Within DFT-r2SCAN, Sc12Co6Sb (Im-3) is found to have a mean Bader basin volume (Sc) of 13.8 Å³, a mean Bader basin volume (Co) of 24.0 Å³ and a mean Bader basin volume (Sb) of 41.3 Å³.